Computed values

ωB97X-D3(BJ) run on the gas-phase ligand exchange W(CH3)Cl4 + Al(CH3)3 → W(CH3)2Cl3 + Al(CH3)2Cl finished: length of the newly formed W–C bond in the first product = 2.10 angstrom, first-product Mayer bond order for the newly created W–C bond = 1.09, Hirshfeld partial charge on the W atom of the first product = 0.54 e, d(Al–Cl) of the new bond in the second product = 2.11 angstrom, Al–Cl Mayer bond order in the second product (new bond) = 1.14, Hirshfeld partial charge q(Al) in the second product = 0.58 e